{"compound": "Mn3Ga", "space_group": "Pm", "method": "GGA-PBEsol", "total magnetic moment per atom [Bohr magnetons per atom]": 0.0, "measured": "Mn3Ga (D0_22, I4/mmm): saturation moment per atom 0.1 μB"}
{"compound": "brookite TiO2", "system": "+3.6% shear deformation between [010] and [001]", "method": "GGA-PBE", "theoretical band gap [eV]": 2.4, "measured": "unstrained TiO2 (brookite, Pbca): band gap 3.2 eV (approximate)"}
{"compound": "h-BN", "space_group": "P6_3/mmc", "system": "3 GPa", "method": "r²SCAN+rVV10", "relative change in volume ΔV/V0 [%]": -5.760}
{"compound": "Mn2GaAl2Pb", "space_group": "P4mm", "method": "PET-OMat-S (machine-learned potential)", "cell volume per atom [Å³/atom]": 17}
{"compound": "ordered InSe0.5S0.5", "space_group": "P-6m2", "method": "LDA", "formation energy [eV per atom]": -0.5}
{"compound": "ordered AlSe0.5S0.5", "space_group": "P3m1", "system": "4.5 GPa", "method": "PBE0", "theoretical band gap [eV]": 2.3}
{"compound": "stannite-type Cu2FeSnSe4", "system": "-1.5% [110] uniaxial strain", "method": "MACE-MPA-0 (machine-learned potential)", "strain energy Es [meV/atom]": 0.866, "σ_uniaxial (tensile > 0) [GPa]": -0.786}
{"compound": "FeN", "space_group": "P6_3/mmc", "method": "GGA-PBE", "DOS near EF (about ±0.2 eV) [states/eV per atom]": 0.551, "mean carrier speed at the Fermi energy [10⁵ m/s]": 3.756, "spin polarization P close to the Fermi level [%]": -37.08, "highest spin moment of any atom [μB]": 1.576}
{"compound": "S2MoO9", "space_group": "Cmmm", "method": "PW91", "DOS near EF (about ±0.4 eV) [states/eV per atom]": 0.299}
{"compound": "KLaHf2O6", "space_group": "Amm2", "system": "same cell size and shape as KLaTi2O6", "method": "GGA-PBE", "average nearest-neighbor distance ⟨dNN⟩ [Å]": 2.108, "average of the 6 shortest interatomic distances from the Hf site [Å]": 1.988}
{"compound": "CrIn2TiO6", "space_group": "P-6m2", "method": "GGA-PBEsol", "DOS near EF (about ±0.2 eV) [states/eV per atom]": 0.241, "spin polarization P close to the Fermi level [%]": 31.90, "highest spin moment of any atom [μB]": 2.925}
{"compound": "ordered AlAs0.25Sb0.75", "space_group": "Cm", "system": "+1.5% biaxial strain parallel to (010)", "method": "RPBE", "electron effective mass [m_e]": 0.11}